{"compound": "quartz (silica)", "space_group": "#154", "system": "B atom occupying a Si lattice site next to interstitial Li, charge 0, atom: Li with 4 O at 1.87 to 2.05 Å and 1 B at 2.42 Å, part of the defect", "method": "r2SCAN ΔSCF", "remark": "such values missed their lab check, which had only other elements", "core-level Li 1s binding-energy shift (relative to interstitial Li at charge +1) [eV]": -1.52, "initial-state part of the Li 1s shift (relative to interstitial Li at charge +1) [eV]": -1.49, "final-state (screening) part of the Li 1s shift (relative to interstitial Li at charge +1) [eV]": -0.03}
{"compound": "diamond cubic Si", "space_group": "Fd-3m", "system": "B on Si's site next to interstitial Li, charge 0, atom: Li with 1 B at 2.20 Å and 9 Si at 2.44 to 2.80 Å, part of the defect", "method": "HSE06 ΔSCF on r2SCAN geometries", "remark": "such values missed their lab check, which had only other elements; one k-point can split like atoms by about 0.3 eV", "core-level Li 1s binding-energy shift (relative to interstitial Li at charge +1) [eV]": -0.66}
{"compound": "wurtzite zinc oxide", "space_group": "#186", "system": "N atom occupying an O lattice site next to interstitial Li, charge 0, atom: Li with 2 O at 1.91 Å, 1 N at 1.93 Å and 6 Zn at 2.40 to 2.41 Å, part of the defect", "method": "r2SCAN ΔSCF", "remark": "such values missed their lab check, which had only other elements", "core-level Li 1s binding-energy shift (relative to Li on Zn's site at charge -1) [eV]": 1.57, "initial-state part of the Li 1s shift (relative to Li on Zn's site at charge -1) [eV]": 2.16, "final-state (screening) part of the Li 1s shift (relative to Li on Zn's site at charge -1) [eV]": -0.59}
{"compound": "monoclinic gallium(III) oxide", "system": "interstitial Li, charge +1, atom: Li with 4 O at 1.75 to 2.24 Å and 4 Ga at 2.30 to 2.61 Å, part of the defect", "method": "PBEsol ΔSCF on r2SCAN geometries", "remark": "such values missed their lab check, which had only other elements", "core-level Li 1s binding-energy shift (relative to Li on Ga's site at charge -2) [eV]": 2.07}
{"compound": "monoclinic InGaZnO4 (IGZO)", "space_group": "#10", "system": "Li atom occupying a Zn lattice site next to an O vacancy, Ga and Zn ordered in rows, charge +1, on the O site with 1 Zn at 1.98 Å and 3 In at 2.15 to 2.17 Å, atom: Li with 4 O at 1.91 to 1.97 Å, part of the defect", "method": "HSE06 ΔSCF on r2SCAN geometries", "remark": "such values missed their lab check, which had only other elements", "core-level Li 1s binding-energy shift (relative to Li on Zn's site at charge -1) [eV]": 0.60}